First-principles data

formula, case, method, remark, result
glassy InGaZnO₄, "O atom (neighbours Zn at 1.89 Å (which has 4 O), Zn at 1.91 Å (3 O), In at 2.07 Å (5 O); 2.46 Å from the defect) at an O vacancy (charge 0; the missing O was bonded to 1 In, 1 Ga and 1 Zn; nearest metals In at 1.4 Å, Ga at 1.6 Å, Zn at 2.3 Å, Zn at 2.8 Å and Zn at 3.0 Å)", r2SCAN, such values missed their lab check; a learned potential made the glass, ¹⁷O quadrupole coupling constant (C_Q) 3.75 MHz; quadrupolar asymmetry 0.35
amorphous In-Ga-Zn oxide (In:Ga:Zn = 10:1:1), "O atom (bonded to 3 In and 1 Zn; 3.95 Å from the defect) at an O vacancy (charge 0; the missing O was bonded to 2 In and 1 Zn; nearest metals In at 1.7 Å, In at 1.9 Å, Zn at 2.1 Å, In at 3.4 Å and In at 3.5 Å)", r2SCAN, such values missed their lab check; a learned potential made the glass; it may ionize in a larger cell, ¹⁷O quadrupole coupling constant (C_Q) -1.55 MHz; quadrupolar asymmetry 0.77
"In-Ga-Zn oxide (amorphous, 1:3:2 metal atomic ratio)", "O atom (bonded to 4 Zn at 1.91 to 2.01 Å), defect-free, quenched sample 5", LAK on r²SCAN geometries, such values missed their lab check; a learned potential made the glass, ¹⁷O quadrupole coupling constant (C_Q) 1.74 MHz
"In-Ga-Zn oxide (amorphous, 1:1:2 metal atomic ratio)", "O atom (bonded to 2 In, 1 Ga and 1 Zn at 1.85 to 2.30 Å), defect-free, quenched sample 2", r2SCAN, such values missed their lab check; a learned potential made the glass, ¹⁷O quadrupole coupling constant (C_Q) -2.52 MHz; quadrupolar asymmetry 0.87
"In-Ga-Zn oxide (amorphous, 4:1:1 metal atomic ratio)", "O atom (bonded to 2 In and 1 Ga; 1.52 Å from the defect) at interstitial H (charge -1; as a hydroxyl; nearest metals In at 2.6 Å, In at 2.6 Å, Zn at 2.7 Å, In at 2.8 Å and In at 2.8 Å)", LAK on r²SCAN geometries, "such values missed their lab check; a learned potential made the glass; metals trap two of the electrons, and in HSE06 such forms are almost never as stable as charge +1", ¹⁷O quadrupole coupling constant (C_Q) 3.31 MHz
amorphous In-Ga-Zn oxide (In:Ga:Zn = 1:1:4), "O atom (bonded to 1 In and 3 Zn; 3.70 Å from the defect) at an O vacancy (charge +2; the missing O was bonded to 1 In and 3 Zn; nearest metals In at 1.6 Å, Zn at 2.5 Å, Zn at 2.5 Å, Zn at 2.7 Å and Ga at 3.0 Å)", r2SCAN, "such values missed their lab check; a learned potential made the glass; the sign means little, as η is near 1", ¹⁷O quadrupole coupling constant (C_Q) -1.27 MHz; quadrupolar asymmetry 0.99
amorphous indium gallium oxide with an atomic In:Ga ratio of 1:1, "O atom (bonded to 3 Ga at 1.83 to 2.14 Å), defect-free, quenched sample 4", LAK on r²SCAN geometries, such values missed their lab check; a learned potential made the glass, ¹⁷O quadrupole coupling constant (C_Q) 5.89 MHz
amorphous indium zinc oxide with an atomic In:Zn ratio of 1:1, "O atom (bonded to 2 In and 2 Zn at 1.96 to 2.37 Å), defect-free, quenched sample 2", r2SCAN, such values missed their lab check; a learned potential made the glass, ¹⁷O quadrupole coupling constant (C_Q) 2.59 MHz; quadrupolar asymmetry 0.64
"In-Ga-Zn oxide (amorphous, 2:1:1 metal atomic ratio)", "O atom (bonded to 2 In, 1 Ga and 1 Zn at 1.93 to 2.16 Å) (the higher in coupling of 2 such), defect-free, quenched sample 2", r²SCAN with semicore states, "such values missed their lab check; a learned potential made the glass; the sign means little, as η is near 1", ¹⁷O quadrupole coupling constant (C_Q) -0.91 MHz
amorphous In-Ga-Zn oxide (In:Ga:Zn = 2:3:1), "O atom (bonded to 1 In, 1 Ga and 2 Zn; 3.06 Å from the defect) at an O vacancy (charge 0; the missing O was bonded to 1 In and 3 Ga; nearest metals In at 1.8 Å, Ga at 2.0 Å, Ga at 2.3 Å, Ga at 2.3 Å and Zn at 3.5 Å)", r2SCAN, such values missed their lab check; a learned potential made the glass, ¹⁷O quadrupole coupling constant (C_Q) -2.95 MHz; quadrupolar asymmetry 0.57
"In-Ga-Zn oxide (amorphous, 3:1:2 metal atomic ratio)", "O atom (bonded to 3 In; 3.98 Å from the defect) at interstitial H (charge -1; as a hydroxyl; nearest metals In at 2.7 Å, In at 2.8 Å, In at 2.8 Å, Ga at 2.9 Å and Zn at 3.3 Å)", r2SCAN, "such values missed their lab check; a learned potential made the glass; it may ionize in a larger cell; metals trap two of the electrons, and in HSE06 such forms are almost never as stable as charge +1", ¹⁷O quadrupole coupling constant (C_Q) 4.36 MHz; quadrupolar asymmetry 0.14
"In-Ga-Zn oxide (amorphous, 3:2:1 metal atomic ratio)", "O atom (bonded to 3 In and 1 Ga; 3.33 Å from the defect) at interstitial H (charge +1; as a hydroxyl; nearest metals Ga at 2.4 Å, In at 2.6 Å, Zn at 2.6 Å, Ga at 2.8 Å and In at 3.1 Å)", r2SCAN, such values missed their lab check; a learned potential made the glass, ¹⁷O quadrupole coupling constant (C_Q) -2.18 MHz; quadrupolar asymmetry 0.83
"In-Ga-Zn oxide (amorphous, 2:2:1 metal atomic ratio)", "O atom (bonded to 1 In and 2 Ga; 2.82 Å from the defect) at interstitial H (charge -1; as H on metal; nearest metals Ga at 1.6 Å, Ga at 2.4 Å, Zn at 2.5 Å, Zn at 3.0 Å and In at 3.5 Å)", HSE06 on r²SCAN geometries, such values missed their lab check; a learned potential made the glass; usually not the lowest form at this charge; includes a lasting rearrangement of the glass, ¹⁷O quadrupole coupling constant (C_Q) 5.92 MHz